Crystal  Symmetry  System  Functional  Surface formation energy [J m-2]
YNi$_2$B$_2$C (100) surface  I4/mmm  5.3 Å film  PET-OMat-S (machine-learned potential)  2.1
Cs$_2$HgClBr$_3$ (100) surface  Immm  5.4 Å film  PBEsol  0.1